Calculated properties

Mg2TiO4 [Fd-3m], on the lattice of Mg2SiO4 | PBEsol | avg. NN distance r_NN 1.852 Å | mean distance d_avg of the 4 nearest atoms from the Ti site 1.796 Å
Na2TaNbO6 [R-3] | PBEsol (remark: doubtful) | effective mass of electrons 0.46 m_0
TaNb2C3 [P-3m1] | PBEsol | a-axis lattice constant 3.144 Å | c 7.705 Å | crystallographic density D_x 10.14 g cm⁻³ | avg. NN distance r_NN 2.217 Å
Ge7Si [Pmn21] | GFN1-xTB (tight binding) | Debye temperature Θ_D from the average sound velocity 304.0 K